DFT results

We ran B2GP-PLYP-D3(BJ)//ωB97X-D3(BJ) on the electron-induced ion-pair dissociation of gaseous MnBr(CO) into CO⁺ and MnBr⁻ (remark: not checked against measurements; spin-contaminated) and found that its thermochemical threshold energy at 0 K is 12.88 eV.